Simulation summary

(0001) surface of α-Al2O3, hydroxylated with 15.3 bridging OH per nm², reaction O-Al(iBu)2* + H2O → O-Al(iBu)(OH)* + isobutane (co-reactant's ligand exchange; following O-H* + Al(iBu)3 → O-Al(iBu)2* + isobutane; the grafted Al is bonded to one O and one OH of the surface), computational cell spanning 1.37 nm^2 / r2SCAN+rVV10 / saddle-point distance R(H···C) of the bond formed in the reaction: 1.61 angstrom / saddle-point distance R(Al···O) of the bond formed in the reaction: 2.08 angstrom / TS bond length of the scissile O-H bond: 1.10 angstrom / TS bond length of the scissile Al-C bond: 2.19 angstrom / saddle-point imaginary-mode frequency (lower bound): 513 cm-1
amorphous oxide of Ga and Zn in the atomic ratio 1:2, O atom (bonded to 1 Ga and 3 Zn; 3.99 Å from the defect) (the higher in shift of 2 such) at an O vacancy (charge +2; the missing O was bonded to 2 Ga and 1 Zn; nearest metals Zn at 2.8 Å, Ga at 2.9 Å, Ga at 3.0 Å, Zn at 3.0 Å and Ga at 3.3 Å) / r2SCAN (remark: not checked against measurements; a learned potential made the glass; includes a lasting rearrangement of the glass; without the cell's charged background, about 0.2 eV higher per unit of positive charge; with the core hole its sign may differ) / initial-state ΔBE(O 1s) vs. the O mean in the defect-free film: 0.63 eV / O 1s binding energy shift in the initial-state approximation, relative to the same atom without the defect: 0.27 eV